Calculations on CaMnGe2O7 [C2] with r2SCAN yield a largest on-site spin moment of 2.617 μ_B.
With PBEsol, we obtain for intermetallic RuNi2Cu [Cm, No. 8] an electronic density of states near the Fermi level (within about 0.4 eV) of 1.364 states/eV per atom, a DOS spin polarization near EF of -14.09 % and a largest on-site spin moment of 0.360 μ_B.
With r2SCAN, we obtain for an intermetallic IrRh2CoAl4(10-10) slab [R-3m, No. 166] (3.6-Å-thick slab) a surface energy per unit area of 2.4 J/m².
With PBEsol, we obtain for AgIn2AsTe2 [I-4m2, No. 119] (remark: doubtful: it relaxed to a cell whose proportions differ from the given one's by over 8%) a shear modulus (VRH average) of 16.90 GPa, an aggregate Young's modulus Y (VRH) of 45.38 GPa, an elastic stiffness coefficient c11 of 74.08 GPa, an elastic stiffness coefficient c12 of 28.42 GPa, an elastic stiffness coefficient c13 of 40.75 GPa and an elastic stiffness coefficient c33 of 63.86 GPa.
Calculations on Hf substituting for In in AuIn2 [Fm-3m] (6.25% Hf) with HSE06 yield an electronic density of states near the Fermi level (within about 0.4 eV) of 0.327 states/eV per atom.
Calculations on Ag5Pb2O6 [P-31m] with PBEsol yield an electronic density of states near the Fermi level (within about 0.4 eV) of 0.116 states/eV per atom.
Calculations on an intermetallic Sc2Ni2Zn(010) slab [Immm, No. 71] (5.1-Å-thick slab) with PBEsol yield a work function φ of 4.0 eV.
Calculations on Cd replacing Pd (next to 7 Ga, 1 Hf and 6 Pd) in intermetallic HfPd3Ga2 [P-3m1, No. 164] (1/18 substitution) with PET-MAD-S 1.6 (machine-learned potential) yield a substitution energy E_sub of 1.1 eV.
Calculations on Ga replacing Au in intermetallic Ba2AuZn3 [Fmmm, No. 69] (1/4 substitution) with r2SCAN yield a cell parameter a of 9.207 angstrom, a lattice constant b of 9.199 angstrom, a cell parameter along the c axis of 15.91 angstrom, an average distance from the impurity site to the 3 nearest atoms of 2.590 angstrom and a relative change in volume per atom of -0.095 %.
With r2SCAN, we obtain for Co replacing Ge in chalcopyrite-type ZGP (1/8 substitution) a cell parameter a of 5.436 angstrom, a cell parameter along the c axis of 10.61 angstrom, an average distance from the impurity site to the 4 nearest atoms of 2.187 angstrom and a relative change in volume per atom of -1.516 %.
Calculations on an atomically thin sheet of copper molybdenum chloride (Cu2MoCl6) [R3, No. 146] (1 ML) with r2SCAN+D3(BJ) yield an electronic density of states near the Fermi level (within about 0.2 eV) of 0.574 states/eV per atom, a DOS spin polarization near EF of 99.99 % and a largest on-site spin moment of 1.816 μ_B.
With r2SCAN+SOC, we obtain for the (110) surface of BaSr3Zn2 [P4mm] (5.5 Å film) (remark: doubtful) an electronic density of states near the Fermi level (within about 0.2 eV) of 0.970 states/eV per atom.
Calculations on a (100)-oriented surface of terbium nickel germanide (TbNi2Ge2) [I4/mmm, No. 139] (8.0-Å-thick slab) with PBEsol yield a magnetization M of 1.2 Bohr magnetons per atom.
Calculations on Sc3Ag3Te4Se2 [C2/m, No. 12] with PET-MAD-S 1.6+D3(BJ) (machine-learned potential) yield an average volume per atom of 24 Å3/atom.
With LDA, we obtain for a neutral Ge vacancy in Ti2V2GeSi [P4mm] (24-atom cell, from the pure elements) (remark: doubtful: it includes the strain energy of another functional's geometry) a defect formation enthalpy ΔHf of 4.3 eV.
With vdW-DF-C09, we obtain for tungsten vanadium iridium oxide (WV2IrO8) [Imm2, No. 44] a magnetization M of 0.2 Bohr magnetons per atom.